the Σ3 (111)[1-10] symmetric tilt grain boundary in CsCl-type RuAl, pulled along its normal at 0 K with the lateral lattice held, 28-site bicrystal 4.2 Å across at its narrowest with boundaries 12 Å apart, 450 eV cutoff, strain counted from the clean bicrystal's length; DFT (r2SCAN); distance between the Al-Ru neighbours that the load stretches most (at the highest stress): 3.33 Å; radius of the biggest void at the stress peak, to the nearest nucleus: 2.4 Å; peak sideways sliding between neighbouring atoms at σ_max: 0.0 Å